Simulation summary

According to r²SCAN+D3(BJ)-ATM, 4H-GeC [P63mc] (-1.5% uniaxial strain along [0001]) has a hole effective mass (harmonic mean over directions) of 0.400 m_e, a strain energy per atom of 4.161 meV per atom and a uniaxial stress (tension positive) of -7.441 GPa.
According to mBJ, trigonal SnSb₂O₆ [P3̄1m] has a hole effective mass (harmonic mean over directions) of 0.647 m_e.
According to LDA (VWN), rhombohedral BaCaBiBr [R3̄m] (-4.5% axial strain in the [11̄00] direction) has a hole effective mass (harmonic mean over directions) of 1.092 m_e.
At the r²SCAN+rVV10 level, C5H4F2OS2 [C2/c] (+0.5% biaxial strain in the (100) plane) (remark: doubtful) shows a hole effective mass (harmonic mean over directions) of 3.430 m_e.
According to GGA-PBEsol, CuIn4AlTe8 [P-42m] has a hole effective mass (harmonic mean over directions) of 0.157 m_e.
According to HSE, tetragonal SnCl₂F [I4/mmm] (at 4 GPa) (remark: doubtful) has a hole effective mass (harmonic mean over directions) of 0.433 m_e.
According to r²SCAN, tetragonal Ga₇AsSb₆ [I4̄m2] has a hole effective mass (harmonic mean over directions) of 0.061 m_e.
At the r²SCAN level, rhombohedral TiSi₄C₅ [R3m] shows a hole effective mass (harmonic mean over directions) of 0.842 m_e.
At the rMS-RPBEl level, monoclinic TeO₂ [C2/c] shows a hole effective mass (harmonic mean over directions) of 1.005 m_e.
At the r²SCAN+D3(BJ) level, monoclinic C₁₆H₆S₆ [C2/c] (at 0.5 GPa) shows a hole effective mass (harmonic mean over directions) of 1.186 m_e.
According to r²SCAN, monoclinic Al₃GaBP₅ [Cm] (+1% axial strain in the [001] direction) has a hole effective mass (harmonic mean over directions) of 0.304 m_e, a strain energy per atom of 0.700 meV per atom and a uniaxial stress (tension positive) of 1.232 GPa.
At the GGA-PBEsol level, tetragonal Y₂SiCrO₈ [I4̄] (keeping the Y₂SiMoO₈ lattice) (remark: doubtful) shows a hole effective mass (harmonic mean over directions) of 4.029 m_e.
According to PBEsol+D3(BJ), LaSH [P-6m2] (at 3 GPa) has a hole effective mass (harmonic mean over directions) of 0.393 m_e.
According to HSE, cubic K₂CdZnF₆ [Fm3̄m] (remark: doubtful) has a hole effective mass (harmonic mean over directions) of 1.009 m_e.
At the vdW-DF-C09 level, tetragonal AgAlGeS₄ [I4̄] (under uniaxial strain of +2% in the [001] direction, other dimensions fixed) shows a hole effective mass (harmonic mean over directions) of 1.268 m_e.
According to r²SCAN+D3(BJ), 1T-HfS₂ (+1% axial strain in the [0001] direction) has a hole effective mass (harmonic mean over directions) of 0.799 m_e, a strain energy per atom of 0.166 meV per atom and a uniaxial stress (tension positive) of 0.341 GPa.